With rev-vdW-DF2, we obtain for the reaction ZrCl2* → ZrCl* + Cl* on Si-terminated ZrSi2(021) (axes c < a < b) (remark: the barrier may be too low, as DFT didn't follow the whole path) a Zr-Cl distance in the transition state (breaking bond) of 3.57 Å, a magnitude of the transition state's imaginary frequency (rigid slab) of 43 cm-1, a net Bader charge on the adsorbate in the transition state of 0.16 e and a zero-point correction to the forward barrier of -0.01 eV.